DFT results

[r2SCAN+rVV10+SOC] Mo2SSe2Te (Cm, #8), point defect Sb_Te (site 2 of 2), 1/4 substitution (remark: doubtful: it includes the strain energy of another functional's geometry): substitution energy E_sub = 1.24 eV
[HSE06] Mg2Sc2Au3Zn (P-4m2, #115), point defect In_Mg, 1/8 substitution (remark: doubtful: it includes the strain energy of another functional's geometry): substitution energy E_sub = 0.10 eV
[GGA-PBEsol] Sc3RhGaAl2Sn2, thin film exposing the (010) face, ~12 Å thick ({10-10} of the parent hexagonal lattice), outermost Sc replaced by Mg: DOS within ~0.2 eV of E_F = 0.441 states/eV per atom
[r2SCAN+rVV10] CoPtPdCu (P4mm, #99): DOS within ~0.4 eV of E_F = 0.719 states/eV per atom, electron spin polarization in an energy window around E_F = -53.51 %, maximum local spin moment = 2.222 Bohr magnetons
[GAM] PtOF2 (Pca21, #29), two-dimensional structure, 2-layer: electron affinity χ = 8.29 eV
[SOGGA11] HfPd2In (P4/mmm, #123), +1.6% biaxial strain in the (001) plane, indexed on the ordered cell: DOS within ~0.4 eV of E_F = 0.504 states/eV per atom
[HSE06] DyAu2Al2 (P4/nmm, #129): DOS within ~0.2 eV of E_F = 0.381 states/eV per atom, electron spin polarization in an energy window around E_F = 6.19 %, maximum local spin moment = 5.089 Bohr magnetons
[GGA-PBEsol] Cs3Ag2Cl3I2 (I4/mmm): m_h* (harmonic average over directions) = 0.531 m_e
[RS-DDH] silicon dioxide (C2/c, #15), point defect Nb_Si (site 1 of 2), 1/18 substitution: theoretical gap between the highest occupied and lowest unoccupied levels = 5.274 eV, M_tot per cell = 1 Bohr magnetons, maximum local spin moment = 0.504 Bohr magnetons
[HSE06] YAg8Al4 (C2/m, #12), point defect Li_Ag (12-fold site), 1/16 substitution: DOS within ~0.4 eV of E_F = 0.288 states/eV per atom
[HISS] KIBr2 (R-3m), (10-10) surface, 9.1 Å film: theoretical lowest direct bandgap = 3.311 eV
[GGA-PBEsol] W4MoC5 (P-6m2, #187): DOS within ~0.4 eV of E_F = 0.176 states/eV per atom
[r2SCAN+SOC] Ta2WCu (P4/mmm, #123), (110) face, 9.2 Å thick: DOS within ~0.2 eV of E_F = 0.788 states/eV per atom
[r2SCAN+SOC] La2PtCuGe4 (Amm2, #38), (010) face, 10.9 Å thick: DOS within ~0.2 eV of E_F = 0.422 states/eV per atom
[r²SCAN] Mo3NiB3 (Cmcm, #63), point defect Ta_Mo (15-fold site), 1/18 substitution: substitution energy E_sub = -0.76 eV
[HSE06] Ga2AlN2P (Imm2, #44), (100) face, 10.2 Å thick: theoretical E_g = 2.63 eV